Calculated properties

formula & space group & method & effective mass of electrons [mₑ] \\
\hline
zinc metaborate & I4/m & mTASK & 0.68 \\